Task: estimate the r²SCAN result for tetragonal TiNiIrSn (I-4m2, no. 119) (on the lattice of TiIrRhSn) (remark: doubtful: differences from other cells or methods may come from unequal k-meshes, smearings or other settings).
Answer: lowest Γ-point phonon frequency excluding acoustic modes (imaginary reported as negative) 122.1 cm⁻¹

Q: What does LDA give for hexagonal BaAuAs (P-6m2, no. 187)?
A: The lowest Γ-point phonon frequency excluding acoustic modes (imaginary reported as negative) is 64.19 cm⁻¹.

Task: estimate the r²SCAN result for rhombohedral ordered In0.375Ga0.625Sb (R3m, no. 160).
Answer: lowest Γ-point phonon frequency excluding acoustic modes (imaginary reported as negative) 21.55 cm⁻¹, lattice thermal conductivity (κxx + κyy + κzz)/3 at 300 K 12.11 W/(m K), basal-plane (⊥ c) lattice thermal conductivity at T = 300 K 13.21 W/(m K), lattice thermal conductivity parallel to c (300 K) 9.903 W/(m K) and Tr(κL)/3 at 300 K with zero isotopic mass variance 12.25 W/(m K)

Task: estimate the PBEsol result for TiFe2Sn (Fm-3m) (on the lattice of TiRu2Sn) (remark: doubtful).
Answer: lowest Γ-point phonon frequency excluding acoustic modes (imaginary reported as negative) 136.3 cm⁻¹

Task: estimate the PBEsol result for trigonal Cd2Be2SSe3 (P3m1, no. 156).
Answer: lowest Γ-point phonon frequency excluding acoustic modes (imaginary reported as negative) 27.00 cm⁻¹

Task: estimate the vdW-DF result for tetragonal Cs2Li2SeTe (P4mm, no. 99).
Answer: lowest Γ-point phonon frequency excluding acoustic modes (imaginary reported as negative) 51.27 cm⁻¹

Task: estimate the r²SCAN result for rhombohedral Ga7P2As3Sb2 (R3m, no. 160).
Answer: lowest Γ-point phonon frequency excluding acoustic modes (imaginary reported as negative) 33.31 cm⁻¹

Q: What does r²SCAN give for Ca4BiTe2Br (I4/mmm)?
A: The lowest Γ-point phonon frequency excluding acoustic modes (imaginary reported as negative) is 53.10 cm⁻¹.

Q: What does r²SCAN give for monoclinic barium triselenide (Pc, no. 7) (remark: doubtful: it relaxed to a cell whose proportions differ from the given one's by over 8%)?
A: The lowest Γ-point phonon frequency excluding acoustic modes (imaginary reported as negative) is 36.57 cm⁻¹, the one-third of the trace of the high-frequency dielectric tensor is 6.337 and the static refractive index n(0) averaged over directions is 2.517.

Task: estimate the HSE06 result for monoclinic LaHS2 (P21/m, no. 11) (-1% uniaxial strain along [100]).
Answer: lowest Γ-point phonon frequency excluding acoustic modes (imaginary reported as negative) 69.51 cm⁻¹

Q: What does HSE12 give for tetragonal TiNbZn2 (P4/mmm, no. 123) (-1% uniaxial strain along [100])?
A: The lowest Γ-point phonon frequency excluding acoustic modes (imaginary reported as negative) is 166.8 cm⁻¹.

Q: What does SevenNet-l3i5 (machine-learned potential) give for BeZn4S3Te2 (R3m)?
A: The lowest Γ-point phonon frequency excluding acoustic modes (imaginary reported as negative) is 30.09 cm⁻¹.

Q: What does PET-OMat-S (machine-learned potential) give for orthorhombic LaPdZn2Si (Imm2, no. 44)?
A: The lowest Γ-point phonon frequency excluding acoustic modes (imaginary reported as negative) is 61.33 cm⁻¹.

Q: What does PBEsol give for trigonal Mg2YAs2 (P-3m1, no. 164)?
A: The lowest Γ-point phonon frequency excluding acoustic modes (imaginary reported as negative) is 126.8 cm⁻¹.

Task: estimate the HSE12s result for Sn3HfO8 (P-4m2) (at 2.5 GPa).
Answer: lowest Γ-point phonon frequency excluding acoustic modes (imaginary reported as negative) 47.54 cm⁻¹

Q: What does PBEsol+D3 give for tetragonal cadmium monoxide (I4/m, no. 87)?
A: The lowest Γ-point phonon frequency excluding acoustic modes (imaginary reported as negative) is 29.63 cm⁻¹.